DFT results

Crystal  Space group  Case  Method  Formation energy E_f [eV]
HfSTe  P2_1/m  neutral interstitial S (S_i), 24-site supercell, all Δμ = 0 relative to the elemental phases  PET-OMAD-S+D3(BJ) (machine-learned potential)  1.16